{"compound": "triclinic Al3 As3 In4 P4", "space_group": "P1", "system": "neutral P-on-Al antisite (PAl) (next to 4 P), supercell size: 28 atoms", "method": "DFT-HSE06", "average outward relaxation of the first-neighbor shell around the defect [Å]": 0.037, "maximum atomic displacement in the host lattice [Å]": 0.425}
{"compound": "CoPtCu", "space_group": "I4mm", "system": "(100) surface, 5.3 Å film", "method": "PET-OMat-S (machine-learned potential)", "surface energy γ [J m⁻²]": 1.8}
{"compound": "orthorhombic Hf1 Si1 W1(100)", "space_group": "Pnma", "system": "13.8 Å thick layer", "method": "PET-MAD-S 1.6 (machine-learned potential)", "surface energy γ [J m⁻²]": 3.4}
{"compound": "orthorhombic Ca1 Y1 Zn10", "space_group": "Pmmm", "system": "neutral interstitial Ca (Ca_i), supercell size: 24 atoms", "method": "DFT-r2SCAN", "maximum atomic displacement in the host lattice [Å]": 0.682}